DFT results

Calculations on substitutional Er on the Pb site in B1 PbS (1/16 substitution) with PBEsol yield a substitutional energy of -3.24 eV.
Calculations on a free-standing 2D crystal of monoclinic CuC4N2H4Cl2 (C2/m, No. 12) (1L) with r2SCAN+D3(BJ) yield a cleaving energy of 0.33 J m-2.